Simulation summary

compound  symmetry  theory  remark  result
trigonal AlGa2In3P6  P3m1  PET-MAD-S 1.6 (machine-learned potential)  -  bulk modulus 72 GPa
CaMgInZn2  F222  r2SCAN+rVV10  -  N(E) within ~0.4 eV of EF 0.446 states/eV per atom
cubic CdNiRhSc  F-43m  PET-OMat-S (machine-learned potential)  without LO-TO splitting  maximum zone-center phonon frequency (no LO-TO splitting) 214 cm^-1
monoclinic TlLiK2I4  P2/m  GGA-PBEsol  -  conduction-band effective mass 0.49 mₑ
triclinic Sn3Pt4SiS4  P1  GGA-PBEsol  -  V/N 18.3 Å3/atom
orthorhombic WHf3O8  Immm  PBEsol+SOC  -  calculated electronic band gap 0.00 eV
trigonal Ru2SrO6  P-31m  SevenNet-l3i5 (machine-learned potential)  -  lowest optical phonon frequency at Γ (imaginary shown as negative) 107.6 cm^-1
orthorhombic Ga5P4As  Imm2  PET-OMAD-S (machine-learned potential)  without LO-TO splitting  maximum zone-center phonon frequency (no LO-TO splitting) 371 cm^-1